| Crystal | Symmetry | System | Theory | Remark | Result |
|---|---|---|---|---|---|
| tetragonal Mg4K2Cs2SbAs3 | #107 | (001) biaxial strain, ε = +1.5% | r2SCAN meta-GGA | - | lowest optical phonon at the zone centre (negative if imaginary) 49.39 cm⁻¹ |
| Ba2SrCa | Cmm2 | - | DFT (PBEsol) | - | density of states within about 0.2 eV of the Fermi level 1.224 states/eV per atom; shear modulus (Hill average) 5.57 GPa; Young's modulus (Hill average) 14.36 GPa; Drude plasma energy (mean over directions) 2.177 eV; resistivity times mean free path, ρλ (mean over directions) 34.06 10⁻¹⁶ Ω m²; Poisson's ratio (Hill average) 0.289 |
| monoclinic Hg3Se2Te | #5 | - | PBEsol+SOC | doubtful: it includes the strain energy of another functional's geometry | formation energy -0.2 eV per atom |
| rhombohedral RaNa4P2 | #166 | - | r2SCAN meta-GGA | - | volume 26 Å³ per atom |
| tetragonal Ni2ZrSr | #123 | - | PBEsol+DMFT | - | largest lasting moment of a d shell in the paramagnet 0.047 μB; largest instantaneous moment of a d shell 0.981 μB; mass enhancement of the quasiparticles 1.149 |
| orthorhombic MoCrNb | #74 | - | HSE06 hybrid DFT | - | volume 15 Å³ per atom |
| tetragonal AlBP2 | #115 | pressurized to 4 GPa | DFT (PBEsol) | without LO-TO splitting | highest zone-center phonon frequency 687 cm⁻¹ |
| L12 Ni3Ge | Pm-3m | - | r2SCAN meta-GGA | - | mean Fermi velocity 1.517 10⁵ m/s |